rhombohedral CrC$_2$O$_4$F$_6$ [R-3m, rhombohedral] | the Bethe-Salpeter equation (on r²SCAN's bands) | lowest singlet exciton binding energy from the Bethe–Salpeter equation 2.402 eV | energy of the first bright exciton relative to the lowest singlet exciton 629 meV | energy spacing from the lowest singlet exciton (S$_1$) to the first nondark one 629 meV | total oscillator strength per unit volume of the lowest-energy bright exciton 0.12 per nm³ | polarization-maximized oscillator strength of the lowest bright excitonic transition 0.2 per nm³ | ΔE$_{ST}$ 518.5 meV